Calculated properties

According to SevenNet-l3i5 (machine-learned potential), a Fe$_\text{Ga}^{0}$ center in Fe$_2$GaNi inverse Heusler alloy (32-atom simulation cell, with respect to the elemental phases) has a formation energy of 0.3 eV.
At the r2SCAN+rVV10 level, the (110) surface of IrCo2Ga (F-43m) (8.2 Å film) shows a net magnetic moment μ of 1.0 μB per atom.
At the HSE level, monoclinic Al$_2$BGa$_2$P$_5$ (Cm) shows a computed bandgap energy of 1.8 eV.
At the MACE-MPA-0 (machine-learned potential) level, orthorhombic Cu$_4$Ni$_7$PdSn$_4$ (Pmmm) shows an isotropic aggregate V$_S$ of 2.486 km/s and a Debye temperature (elastic) of 346.7 K.
At the r²SCAN level, orthorhombic Cr$_3$Ge$_2$Mn$_5$Si$_2$W$_4$ (Fmm2) shows a mass density of 11.35 g/cc, an avg. NN distance r$_{NN}$ of 2.516 Å, an a-axis lattice constant of 8.440 Å, a lattice parameter b of 8.442 Å, a c of 11.23 Å and a mean Mn–neighbor distance (14 nearest neighbors) of 2.702 Å.
According to HSE, tetragonal IrPtSi$_2$Y (P4/nmm) has a near-Fermi-level density of states (DOS, window half-width ≈ 0.2 eV) of 0.252 states/eV per atom.
At the HSE level, a Pd$_\text{Ru}$ center in tetragonal Ge$_2$RuV$_5$ (P$\bar{4}$m2) (sublattice concentration 1/4) shows a substitution energy of 1.2 eV.
According to HSE, tetragonal Co$_2$IrTi$_3$ (P4/mmm) has a near-Fermi-level density of states (DOS, window half-width ≈ 0.4 eV) of 0.424 states/eV per atom, a spin polarization P close to the Fermi level of 52.44 % and a maximum local spin moment of 1.743 μ_B.
At the r²SCAN level, a (101)-oriented surface of tetragonal Au$_5$Cu$_4$Mg (P4/mmm) (12.4 Å thin film) shows a specific surface energy of 1.4 J m⁻².
At the v2-sregTM level, tetragonal GeO$_8$SiSnZr (I$\bar{4}$m2) shows an orientationally averaged effective hole mass (harmonic average) of 2.494 m_e.
At the GGA-PBEsol level, the (001) surface of RuRh5Al6 (Immm) (18.9 Å film) shows a specific surface energy of 2.3 J m⁻².
According to rVV10, a two-dimensional crystal of monoclinic ordered Hf$_{0.5}$Zr$_{0.5}$SSe (C2/m) (2L) has a cleavage energy E$_{cl}$ of 0.4 J m⁻².